Computed values

According to r2SCAN+rVV10, a shorted capacitor of wurtzite AlN (0001) between Ti-ended TiB2(0001) electrodes (8 cation planes thick, AlB2-type TiB2 strained to fit the film, abrupt single-domain model, planes counted from the interface that the polarization points away from) (remark: not checked against measurements) has a mean cation Bader charge in cation plane 7 of 2.40 e and a mean cation Bader charge in cation plane 8 of 1.50 e. According to r2SCAN+rVV10, the etch reaction LiF(s) + PMe3(g) → LiF(PMe3)(g) of bulk LiF [Fm-3m] has an overall reaction energy per atom removed of 2.34 eV. According to r²SCAN, the 99 O atoms in In-Ga-Zn oxide (amorphous, 1:2:1 metal atomic ratio) (defect-free, melt-quenched sample 1) (remark: such values missed their lab check; a learned potential made the glass) has a mean size of the quadrupole coupling C_Q of ¹⁷O (over all) of 3.98 MHz, a mean size of the quadrupole coupling C_Q of ¹⁷O (over the 57 bonded to 3 metals) of 4.99 MHz and a mean size of the quadrupole coupling C_Q of ¹⁷O (over the 42 bonded to 4 metals) of 2.62 MHz. According to ωB97M-V/SMD//B3LYP-D4, the cleavage of the Ge–Si bond by aqueous F⁻ in the GeH$_{2}$(OH)-SiH$_{3}$ cluster model of SiGe (3 extra explicit H2O, [etchant] = 1 M, associative pathway) (remark: this method missed its lab check; no saddle was found, so a constrained structure stands in for it) has an electronic energy of the first transition state relative to the separated reactants (Ge-F forms) of 0.1 kJ/mol, an electronic energy of the second transition state relative to the separated reactants (Ge-Si breaks) of 78.6 kJ/mol and an electronic energy of the third transition state relative to the separated reactants (Ge-O forms) of 74.0 kJ/mol. At the r²SCAN level, a substitutional Pt impurity at the Zr site in monoclinic ZrO$_{2}$ (most stable geometry for each charge state) (remark: the supercell may bias an open shell's anisotropy; not checked against measurements) shows a lowest principal value of the elastic dipole (positive if it expands the crystal) (charge +1, Fermi level at the valence band top) of -10.6 eV, a middle principal value of the elastic dipole (positive if it expands the crystal) (charge +1, Fermi level at the valence band top) of -0.3 eV and a highest principal value of the elastic dipole (positive if it expands the crystal) (charge +1, Fermi level at the valence band top) of 7.4 eV. At the rev-vdW-DF2 level, a bilayer of α-In2Se3-type Ga2S3 (fourfold side up) on α-In2Se3-type Ga2S3 (fourfold side down) in AbBcA CaBbC stacking (site order: bottom to top, uppercase = anion) (remark: not checked against measurements) shows an interlayer shear mode of rigid layers of 14.6 cm-1 and an interlayer breathing mode of rigid layers of 29.2 cm-1. At the transition-state theory on HSE06-D3(BJ)//r2SCAN+rVV10 level, the reaction N-H* + HfCp(NMe2)3 → N-Hf(C5H5)(NMe2)2* + HNMe2 (HfCp(NMe2)3 = (cyclopentadienyl)tris(dimethylamido)hafnium) at a full inhibitor layer of pivalic acid (bound by tBuCOOH + NH2* → C5H9O2* + NH3; 3.4 per nm²) on amorphous Si$_{3}$N$_{4}$, surface groups: 4.3 NH$_{2}$/nm² + 4.3 NH/nm² (10 Pa gas pressure, 1.16 nm² cell) (remark: not checked against measurements; from a constrained structure, not a true saddle; its edge-sharing tetrahedra may be unusually reactive; one patch of a glass that a learned potential made; the final products' energy is unknown; the slab has a lower form; with estimated vibrations) shows a log10 of the net rate per site in s⁻¹, ignoring competing reactions (150 °C) of -120.2, a log10 of the net rate per site in s⁻¹, ignoring competing reactions (250 °C) of -98.1 and a log10 of the net rate per site in s⁻¹, ignoring competing reactions (350 °C) of -83.0. At the DD-PBE0 on HSE06 geometries level, F on O's site next to interstitial H in α-quartz SiO2 [P3221] (charge +1, spin 1/2, about C1 symmetry, nucleus: O with 2 Si at 1.61 to 1.62 Å, 2.48 Å from the atom with the most spin) (remark: this charge is never the stable one) shows an isotropic ¹⁷O hyperfine coupling a of -13.7 MHz, an axial ¹⁷O hyperfine coupling b (A∥ = a + 2b) of -2.61 MHz, a quadrupole coupling eQVzz/h of ¹⁷O of -5.45 MHz and a net spin on the atom (in its Voronoi cell) of 0.013 electrons. At the r²SCAN level, an O atom (of a hydroxyl; neighbours In at 2.02 Å (which has 4 O), In at 2.12 Å (5 O); H at 0.996 Å; 1.0 Å from the defect) at interstitial H (charge +1; as a hydroxyl; nearest metals Zn at 2.4 Å, In at 2.5 Å, In at 2.7 Å, In at 2.7 Å and Zn at 3.6 Å) in underdense amorphous InGaZnO$_{4}$ of density 5.24 g/cm³ (remark: such values missed their lab check; a learned potential made the glass) shows a quadrupole coupling C_Q of ¹⁷O of 6.94 MHz and a field-gradient asymmetry η of 0.31. According to r2SCAN+rVV10, tantalum-doped tetragonal HfO$_{2}$ (P42/nmc), 12.5% of cation sites occupied by Ta, with compensating vacancies on 3.12% of cation sites (unstressed, disorder represented by a single Hf$_{27}$Ta$_{4}$O$_{64}$ quasirandom cell) (remark: this method missed its lab check; the tetragonal cell is distorted, and is tetragonal only on average) has an energy relative to the polar Pca21 phase of 48.4 meV per formula unit. According to ωB97M-V/SMD//B3LYP-D4, the second transition state in the aqueous oxidation of the Si-H bond of SiH-H on an edge of a ten-atom cage cut from silicon and capped with H, as on a (100) face (a cluster model of silicon) by HO2⁻ (3 further explicit waters, etchant at 1 mol/L, multistep oxidation; at this point: H-O forms, Si-H breaks, O-O breaks and H transfer) (remark: probably too high, as this functional overestimates saddles with a long O-O bond) has a Si-H Wiberg bond order (bond to the leaving group) of 0.52, an intrinsic atomic orbital charge on the central Si of 0.56 e and an intrinsic atomic orbital charge on the leaving H of -0.16 e. According to a collision-limit estimate on r2SCAN-D4//PBE0-D3(BJ), the gas-phase reaction SnMe3(OtBu) → SnMe3 + OtBu (remark: not checked against measurements) has a log10 of an upper bound on the high-pressure rate constant in s⁻¹ (200 °C) of -16.6, a log10 of an upper bound on the high-pressure rate constant in s⁻¹ (300 °C) of -10.3 and a log10 of an upper bound on the high-pressure rate constant in s⁻¹ (400 °C) of -5.9. At the r2SCAN+SOC + Boltzmann transport with a constant relaxation time level, B19 MoPt (DFT-r2SCAN optimised structure, b$_{0}$ < a$_{0}$ < c$_{0}$) (remark: the same calculation in r2SCAN missed its lab check on Hall coefficients for a constant mean free path; so anisotropic that a polycrystal's value can lie far from the mean) shows an ordinary weak-field Hall coefficient at 295 K (negative if electron-like) (field along a) of 3.06 ×10⁻¹⁰ m³/C, an ordinary weak-field Hall coefficient at 295 K (negative if electron-like) (field along b) of 5.10 ×10⁻¹⁰ m³/C, an ordinary weak-field Hall coefficient at 295 K (negative if electron-like) (field along c) of 1.18 ×10⁻¹⁰ m³/C and an ordinary weak-field Hall coefficient at 295 K (negative if electron-like) (averaged over directions) of 3.11 ×10⁻¹⁰ m³/C. At the r2SCAN+rVV10 level, the reaction Ge-O + HF → Ge-F + H-O of one molecule with one Ge-O bond in glassy GeO$_{2}$ (for one representative 1.75 Å Ge–O bond, attacked Ge coordinated by 4 O, leaving O by 2 Ge, Ge–O–Ge angle 132°) (remark: barely checked against measurements; a learned potential made the glass; other bonds change too; probably about 0.2 eV too low, to judge by coupled cluster on molecules; the attacked bond doesn't fully break) shows a transition-state energy (relative to the free gas and the empty glass) of 0.35 eV and an activation barrier (from the molecule's lowest state beside the bond) of 0.74 eV. According to r2SCAN ΔSCF on r2SCAN+rVV10 geometries, a surface Al atom (bonded to 4 O and F, and to O of the adsorbate; 1.7 Å below the adsorbate-free surface's top heavy atom) beside intact adsorbed HCOOH on am-Al$_{2}$O$_{3}$ with a surface F concentration of 7.2 at./nm² (surface coverage 0.90 nm⁻²) (remark: its lab check passed, but had no case like this; one small patch, and a learned potential made the glass; the surface is metastable, as it has a lower form; its calibration, in a metal, may not carry over) has a core-level Al 2p3/2 binding energy (from the vacuum level of the adsorbate-free surface, calibrated to one measured line) of 81.95 eV. At the transition-state theory on r2SCAN+rVV10 level, aniline adsorbed on Co(0001) slab carrying a complete H adlayer in the fcc hollows (10 Pa gas pressure, 0.84 nm² cell) (remark: not checked against measurements) shows a log10 of the equilibrium fractional coverage by the intact molecule, ignoring reactions (250 °C) of -6.4.